DFT results

When unstrained SnS2 (P-3m1) is measured, the refractive index is 2.85 (at 589 nm, middle principal value). Calculations on 4H-SnS2 (P63mc) (-2% uniaxial strain along [11-20]) with rev-vdW-DF2 yield an onset of the high-absorption region (α ≥ 10/μm) of 2.129 eV, a reflectivity at 589 nm of 32.63 %, an index of refraction at 589 nm of 3.605, an extinction coefficient k at 589 nm of 0.443, an index of refraction at 193 nm of 2.036 and an extinction coefficient k at 193 nm of 2.825.

Calculations on orthorhombic K2Ag2TiSe4 (C222) with DFT-r2SCAN yield an onset of the high-absorption region (α ≥ 10/μm) of 2.340 eV, a reflectivity at 589 nm of 24.87 %, an index of refraction at 589 nm of 2.978, an extinction coefficient k at 589 nm of 0.174, an index of refraction at 193 nm of 2.008 and an extinction coefficient k at 193 nm of 1.073.

When unstrained KNbO3 (Amm2) is measured, the refractive index is 2.33 (at 633 nm). With rSCAN, we obtain for cubic KNbO3 (Pm-3m) (+3% [001] uniaxial strain) an onset of the high-absorption region (α ≥ 10/μm) of 2.747 eV, a reflectivity at 589 nm of 20.64 %, an index of refraction at 589 nm of 2.665, an extinction coefficient k at 589 nm of 0.000, an index of refraction at 193 nm of 1.440 and an extinction coefficient k at 193 nm of 0.658.

With DFT-r2SCAN, we obtain for Ba3ZnSe4 (R-3c) an onset of the high-absorption region (α ≥ 10/μm) of 3.377 eV, a reflectivity at 589 nm of 18.52 %, an index of refraction at 589 nm of 2.511, an extinction coefficient k at 589 nm of 0.001, an index of refraction at 193 nm of 2.087 and an extinction coefficient k at 193 nm of 1.996.

With DFT-r2SCAN, we obtain for tetragonal ordered Cd0.8Zn0.2S (I-4m2) (biaxial ε_∥ = -0.8%, (001) plane) an onset of the high-absorption region (α ≥ 10/μm) of 3.191 eV, a reflectivity at 589 nm of 19.66 %, an index of refraction at 589 nm of 2.564, an index of refraction at 193 nm of 2.392 and an extinction coefficient k at 193 nm of 1.746.

With PBE0, we obtain for tetragonal Ag2Li2TiS4 (I-42m) (+2% [001] uniaxial strain, lateral dimensions fixed) an onset of the high-absorption region (α ≥ 10/μm) of 4.029 eV, a reflectivity at 589 nm of 15.83 %, an index of refraction at 589 nm of 2.321, an extinction coefficient k at 589 nm of 0.000, an index of refraction at 193 nm of 1.379 and an extinction coefficient k at 193 nm of 1.192.

With DFT-HSE06, we obtain for orthorhombic SrPbGeSe4 (Ama2) ([100], [010] shear strain component = +2.4%) an onset of the high-absorption region (α ≥ 10/μm) of 2.717 eV, a reflectivity at 589 nm of 26.00 %, an index of refraction at 589 nm of 3.081, an extinction coefficient k at 589 nm of 0.000, an index of refraction at 193 nm of 1.988 and an extinction coefficient k at 193 nm of 1.965.

When unstrained SrO (Fm-3m) is measured, the refractive index is 1.871 (at 589 nm). With SCAN, we obtain for SrO (P63/mmc) (+2% biaxial strain in the (11-20) plane) an onset of the high-absorption region (α ≥ 10/μm) of 4.133 eV, a reflectivity at 589 nm of 10.82 %, an index of refraction at 589 nm of 1.980, an extinction coefficient k at 589 nm of 0.000, an index of refraction at 193 nm of 1.712 and an extinction coefficient k at 193 nm of 0.768.

With DFT-HSE06, we obtain for trigonal HgBe7S5Se3 (P3m1) an onset of the high-absorption region (α ≥ 10/μm) of 4.663 eV, a reflectivity at 589 nm of 18.22 %, an index of refraction at 589 nm of 2.488, an extinction coefficient k at 589 nm of 0.059, an index of refraction at 193 nm of 3.384 and an extinction coefficient k at 193 nm of 0.804.

Calculations on LiYO2 (P4/nmm) (on the lattice of LiBiO2) with DD-RSH-CAM yield an onset of the high-absorption region (α ≥ 10/μm) of 6.719 eV, a reflectivity at 589 nm of 7.520 %, an index of refraction at 589 nm of 1.756, an extinction coefficient k at 589 nm of 0.000, an index of refraction at 193 nm of 2.085 and an extinction coefficient k at 193 nm of 0.035.

Calculations on rhombohedral MgB2GeO6 (R-3) with r2SCAN+rVV10 yield an onset of the high-absorption region (α ≥ 10/μm) of 6.632 eV, a reflectivity at 589 nm of 7.808 %, an index of refraction at 589 nm of 1.776, an extinction coefficient k at 589 nm of 0.000, an index of refraction at 193 nm of 2.097 and an extinction coefficient k at 193 nm of 0.100.

With DFT-PBEsol, we obtain for thortveitite-type Mg2As2O7 (C2/m) (+2% uniaxial strain along [010], other dimensions held) an onset of the high-absorption region (α ≥ 10/μm) of 4.391 eV, a reflectivity at 589 nm of 9.825 %, an index of refraction at 589 nm of 1.913, an extinction coefficient k at 589 nm of 0.000, an index of refraction at 193 nm of 1.980 and an extinction coefficient k at 193 nm of 0.443.

With DFT-r2SCAN, we obtain for LiAgCrO4 (I-4) (+1.2% uniaxial strain along [001]) an onset of the high-absorption region (α ≥ 10/μm) of 1.958 eV, a reflectivity at 589 nm of 29.32 %, an index of refraction at 589 nm of 3.096, an extinction coefficient k at 589 nm of 0.862, an index of refraction at 193 nm of 1.797 and an extinction coefficient k at 193 nm of 0.969.

In experiments on Ar (Fm-3m), the refractive index is 1.29 (solid, at 488 nm, 60 K). Calculations on fcc Ar (Fm-3m) with HSE12+SOC yield an onset of the high-absorption region (α ≥ 10/μm) of 11.11 eV, a reflectivity at 589 nm of 2.298 %, an index of refraction at 589 nm of 1.357, an extinction coefficient k at 589 nm of 0.000, an index of refraction at 193 nm of 1.407 and an extinction coefficient k at 193 nm of 0.000.

Calculations on rhombohedral NaLiHfTeO6 (R3) with DFT-HSE06 yield an onset of the high-absorption region (α ≥ 10/μm) of 5.842 eV, a reflectivity at 589 nm of 7.563 %, an index of refraction at 589 nm of 1.759, an extinction coefficient k at 589 nm of 0.000, an index of refraction at 193 nm of 2.066 and an extinction coefficient k at 193 nm of 0.552.

With r2SCAN+rVV10, we obtain for orthorhombic Ga4AlP2As3 (Imm2) an onset of the high-absorption region (α ≥ 10/μm) of 2.568 eV, a reflectivity at 589 nm of 32.97 %, an index of refraction at 589 nm of 3.694, an index of refraction at 193 nm of 1.434 and an extinction coefficient k at 193 nm of 2.902.

Calculations on orthorhombic ordered Cd0.75Hg0.25S (Amm2) (biaxial ε_∥ = -0.75%, (010) plane) with v2-sregTM yield an onset of the high-absorption region (α ≥ 10/μm) of 2.487 eV, a reflectivity at 589 nm of 20.75 %, an index of refraction at 589 nm of 2.633, an extinction coefficient k at 589 nm of 0.302, an index of refraction at 193 nm of 2.221 and an extinction coefficient k at 193 nm of 1.484.

Calculations on rhombohedral CS2 (R-3c) (P = 1 GPa) with HSE06+D3 yield an onset of the high-absorption region (α ≥ 10/μm) of 4.053 eV, a reflectivity at 589 nm of 13.68 %, an index of refraction at 589 nm of 2.174, an extinction coefficient k at 589 nm of 0.000, an index of refraction at 193 nm of 0.116 and an extinction coefficient k at 193 nm of 0.967.

With MN15, we obtain for rhombohedral VCoNiSi3 (R3m) (+2.25% [1-100] uniaxial strain) an onset of the high-absorption region (α ≥ 10/μm) of 2.733 eV, a reflectivity at 589 nm of 42.44 %, an index of refraction at 589 nm of 4.739, an extinction coefficient k at 589 nm of 0.000, an index of refraction at 193 nm of 2.360 and an extinction coefficient k at 193 nm of 3.006.

With DFT-HSE06, we obtain for Cs3InF6 (I4/mmm) an onset of the high-absorption region (α ≥ 10/μm) of 8.162 eV, a reflectivity at 589 nm of 3.559 %, an index of refraction at 589 nm of 1.465, an extinction coefficient k at 589 nm of 0.000, an index of refraction at 193 nm of 1.580 and an extinction coefficient k at 193 nm of 0.000.

When Bi2O3 (P21/c) is measured, the refractive index is 2.45 (at 589 nm). Calculations on ε-Bi2O3 with DD-RSH-CAM yield an onset of the high-absorption region (α ≥ 10/μm) of 4.609 eV, a reflectivity at 589 nm of 14.66 %, an index of refraction at 589 nm of 2.241, an extinction coefficient k at 589 nm of 0.000, an index of refraction at 193 nm of 2.634 and an extinction coefficient k at 193 nm of 1.332.

Calculations on monoclinic Cu3AgZn2Si2Te8 (C2) (biaxial ε_∥ = -0.5%, (010) plane) with DFT-PBEsol yield an onset of the high-absorption region (α ≥ 10/μm) of 1.231 eV, a reflectivity at 589 nm of 34.16 %, an index of refraction at 589 nm of 3.579, an extinction coefficient k at 589 nm of 0.881, an index of refraction at 193 nm of 1.431 and an extinction coefficient k at 193 nm of 2.244.

Calculations on rhombohedral AuVO3 (R-3) with DFT-r2SCAN yield an onset of the high-absorption region (α ≥ 10/μm) of 1.483 eV, a reflectivity at 589 nm of 38.66 %, an index of refraction at 589 nm of 3.639, an extinction coefficient k at 589 nm of 1.486, an index of refraction at 193 nm of 1.830 and an extinction coefficient k at 193 nm of 1.079.

Calculations on SbNO2F6 (Cmmm) (at 8 GPa) with rev-vdW-DF2 yield an onset of the high-absorption region (α ≥ 10/μm) of 4.306 eV, a reflectivity at 589 nm of 7.385 %, an index of refraction at 589 nm of 1.746, an extinction coefficient k at 589 nm of 0.000, an index of refraction at 193 nm of 1.961 and an extinction coefficient k at 193 nm of 0.339.